When a Si atom (bonded to H and 2 N, and to 2 Ru of the surface) of intact adsorbed SiH2(NEt2)2 on (0001) face of ruthenium with 25% of its hcp hollows filled by oxygen in a 2×2 superstructure (coverage 0.57 per nm²) is calculated with RPBE ΔSCF on r2SCAN+rVV10 geometries (remark: not checked against measurements; partly dissociated, with a bond stretched by over 18%; at best metastable, as a reacted form is lower; a bond of the surface opens), the core-level Si 2p3/2 binding-energy shift (relative to Si bonded to 2 H and 2 N in gaseous SiH2(NEt2)2, after adding the adsorbate-free surface's work function) is -0.40 eV.
We ran r2SCAN ΔSCF on r2SCAN+rVV10 geometries on a Si atom (bonded to H and 3 N) of intact adsorbed SiH(NMe2)3 on bare Ge(100), with buckled dimers (p(2×2)) (coverage 0.78 per nm²) (remark: not checked against measurements) and found that its Si 2p3/2 core-level shift relative to Si bonded to H and 3 N in gas-phase SiH(NMe2)3 is 1.28 eV, its initial-state part of the Si 2p3/2 shift (relative to Si bonded to H and 3 N in gaseous SiH(NMe2)3) is 3.05 eV and its final-state (screening) part of the Si 2p3/2 shift (relative to Si bonded to H and 3 N in gaseous SiH(NMe2)3) is -1.77 eV.
When a Si atom (in C4H12N2Si; bonded to 2 N, and to 2 Ir of the surface) of reacted SiH2(NMe2)2 (split into C4H12N2Si (on Ir) and 2 × H (on Ir)) on bare Ir(111) (coverage 0.98 per nm²) is calculated with PBEsol ΔSCF on r2SCAN+rVV10 geometries (remark: not checked against measurements; other products may be lower), the core-level Si 2p3/2 binding-energy shift (relative to Si bonded to 2 H and 2 N in gaseous SiH2(NMe2)2, after adding the adsorbate-free surface's work function) is -0.63 eV.
We ran PBEsol ΔSCF on r2SCAN+rVV10 geometries on a Si atom (bonded to 2 H and 2 N) of intact adsorbed SiH2(NEt2)2 on amorphous Al2O3 bearing 7.2 OH groups per square nanometer (coverage 0.45 per nm²) (remark: not checked against measurements; one small patch, and a learned potential made the glass; the surface is metastable, as it has a lower form) and found that its ΔBE Si 2p3/2 vs. isolated SiH2(NEt2)2 molecule (Si bonded to 2 H and 2 N) is 0.26 eV.
We ran r2SCAN ΔSCF on r2SCAN+rVV10 geometries on a Si atom (in C4H13N2Si; bonded to H and 2 N, and to N of the surface) of reacted SiH(NMe2)3 (split into C4H13N2Si (on Ga and N) and C2H6N (on Ga)) on clean (10-10) surface of GaN (coverage 1.01 per nm²) (remark: not checked against measurements; other products may be lower) and found that its Si 2p3/2 core-level shift relative to Si bonded to H and 3 N in gas-phase SiH(NMe2)3 is 0.34 eV, its initial-state part of the Si 2p3/2 shift (relative to Si bonded to H and 3 N in gaseous SiH(NMe2)3) is 1.78 eV and its final-state (screening) part of the Si 2p3/2 shift (relative to Si bonded to H and 3 N in gaseous SiH(NMe2)3) is -1.44 eV.
We ran r2SCAN ΔSCF on r2SCAN+rVV10 geometries on a Si atom (bonded to 2 H and 2 Cl, and to N of the surface) of intact adsorbed SiH2Cl2 on clean (100) facet of the cubic polymorph of TaN (distorted structure) (coverage 0.65 per nm²) (remark: not checked against measurements; the thin slab distorts; the surface is metastable, as it has a lower form; the slab is probably too thin, so it may be 0.4 eV off; at best metastable, as a reacted form is lower) and found that its work-function-corrected Si 2p3/2 BE shift (adsorbate-free surface Φ added) relative to Si coordinated by 2 H and 2 Cl in gas-phase SiH2Cl2 is -3.39 eV, its Si 2p3/2 core-level shift excluding final-state screening (vs. Si coordinated to 2 H and 2 Cl in SiH2Cl2 gas, adsorbate-free substrate work function added) is -0.77 eV and its final-state (screening) part of the Si 2p3/2 shift (relative to Si bonded to 2 H and 2 Cl in gaseous SiH2Cl2, after adding the adsorbate-free surface's work function) is -2.62 eV.
When a Si atom (in SiH3; bonded to 3 H, and to 2 O of the surface) of the adsorbed product of the step O-H* + SiH3(NSi2H6) → O-SiH3* + disilazane on hydroxyl-covered monoclinic HfO2(-111) with OH densities of 2.3 nm⁻² (terminal) and 2.3 nm⁻² (bridging) (coverage 0.76 per nm²) is calculated with HSE06 ΔSCF on r2SCAN+rVV10 geometries (remark: not checked against measurements; the product may have lower forms), the chemical shift of the silicon 2p3/2 binding energy relative to silicon bound to 3 H and N in SiH3(NSi2H6) vapour is -0.84 eV.
When a Si atom (bonded to O and 3 C) of intact adsorbed SiMe3(OMe) on TiO2(101) (anatase, clean surface) (coverage 0.86 per nm²) is calculated with r2SCAN ΔSCF on r2SCAN+rVV10 geometries (remark: not checked against measurements), the core-level Si 2p3/2 binding-energy shift (relative to Si bonded to O and 3 C in gaseous SiMe3(OMe)) is 0.41 eV, the initial-state part of the Si 2p3/2 shift (relative to Si bonded to O and 3 C in gaseous SiMe3(OMe)) is 1.49 eV and the final-state (screening) part of the Si 2p3/2 shift (relative to Si bonded to O and 3 C in gaseous SiMe3(OMe)) is -1.08 eV.
When a Si atom (bonded to 2 H and 2 I, and to O of the surface) of intact adsorbed SiH2I2 on clean (100) surface of MgO (coverage 0.71 per nm²) is calculated with r2SCAN ΔSCF on r2SCAN+rVV10 geometries (remark: not checked against measurements), the Si 2p3/2 binding energy shift with respect to Si bound to 2 H and 2 I atoms in gaseous SiH2I2 is -1.97 eV, the initial-state component of the Si 2p3/2 chemical shift with respect to silicon bonded to 2 hydrogen and 2 iodine atoms in gaseous SiH2I2 is -0.99 eV and the ΔBE_final(Si 2p3/2) (screening term, vs Si bonded to 2 H and 2 I in gas-phase SiH2I2) is -0.98 eV.
We ran RPBE ΔSCF on r2SCAN+rVV10 geometries on a Si atom (bonded to 2 N and 2 C) of intact adsorbed SiMe2(NMe2)2 on bare Ta(110) slab (coverage 0.81 per nm²) (remark: not checked against measurements; at best metastable, as a reacted form is lower) and found that its core-level Si 2p3/2 binding-energy shift (relative to Si bonded to 2 N and 2 C in gaseous SiMe2(NMe2)2, after adding the adsorbate-free surface's work function) is 0.86 eV.
We ran PBEsol ΔSCF on r2SCAN+rVV10 geometries on a Si atom (in C8H21N2Si; bonded to H and 2 N, and to Si of the surface) of reacted SiH2(NHtBu)2 (split into C8H21N2Si (on Si) and H (on Si)) on clean (100) surface of silicon with p(2×2) ordering of buckled dimers (coverage 0.42 per nm²) (remark: not checked against measurements; other products may be lower) and found that its core-level Si 2p3/2 binding-energy shift (relative to Si bonded to 2 H and 2 N in gaseous SiH2(NHtBu)2) is -0.13 eV.
We ran HSE06 ΔSCF on r2SCAN+rVV10 geometries on a Si atom (bonded to 4 C) of intact adsorbed SiMe4 on bare β-Si3N4(0001) (coverage 0.67 per nm²) (remark: not checked against measurements; the surface is metastable, as it has a lower form; at best metastable, as a reacted form is lower) and found that its core-level Si 2p3/2 binding-energy shift (relative to Si bonded to 4 C in gaseous SiMe4) is 0.98 eV.
We ran r2SCAN ΔSCF on r2SCAN+rVV10 geometries on a Si atom (in Cl3Si; bonded to 3 Cl, and to Zn of the surface) of the adsorbed product of the step Si2Cl6 → SiCl3* + SiCl3* (SiCl3 = trichlorosilyl) on clean wz-ZnO(10-10) surface (coverage 0.75 per nm²) (remark: not checked against measurements; the product may have lower forms) and found that its BE(Si 2p3/2) − BE(Si 2p3/2, Si bonded to 3 Cl and Si in Si2Cl6 gas) is -1.81 eV, its initial-state contribution to the Si 2p3/2 core-level shift relative to Si bonded to 3 Cl and Si in gas-phase Si2Cl6 is -0.63 eV and its Si 2p3/2 final-state shift vs. Si with 3 Cl and one Si as nearest neighbors in Si2Cl6 vapor is -1.18 eV.
We ran HSE06 ΔSCF on r2SCAN+rVV10 geometries on a Si atom (in C3H9O4Si; bonded to 2 O and C, and to O of the surface) of the adsorbed product of the step O-SiHMe(OEt)* + O3 → O-SiMe(OEt)(OOOH)* (earlier: SiHMe(OEt)2 binds at O-H and loses OEt as EtOH) on OH-terminated α-cristobalite SiO2(101) bearing 4.9 single Si–OH groups per square nanometer (coverage 0.61 per nm²) (remark: not checked against measurements; the product may have lower forms) and found that its core-level Si 2p3/2 binding-energy shift (relative to Si bonded to H, 2 O and C in gaseous SiHMe(OEt)2) is 1.22 eV.
When a Si atom (in C4H13N2Si; bonded to H and 2 N, and to N of the surface) of the adsorbed product of the step N-H* + SiH(NMe2)3 → N-SiH(NMe2)2* + HNMe2 on AlN(10-10) fully covered with Al-NH2 and N-H groups (one NH2 per top Al, one H per top N) (coverage 1.08 per nm²) is calculated with HSE06 ΔSCF on r2SCAN+rVV10 geometries (remark: not checked against measurements; the product may have lower forms), the Si 2p3/2 core-level shift relative to Si bonded to H and 3 N in gas-phase SiH(NMe2)3 is -1.12 eV.